DFT results

ωB97M-V//r²SCAN+rVV10 predicts that an inhibitor layer of (dimethylamino)trimethylsilane (bound by SiMe3(NMe2) → SiC3H9* + C2H6N*, opening a bond of the surface) on amorphous SiO2 with 4.1 F per nm² (1.45 nm² cell) (remark: r2SCAN+rVV10 missed its lab check on layers' densities and losses; one more molecule would fit; one patch of a glass that a learned potential made; sensitive to the site; the slab has a lower form; this layer may not form) has a saturation coverage (until sites run out or further molecules gain over 1.5 eV less than the first) of 0.7 molecules per nm².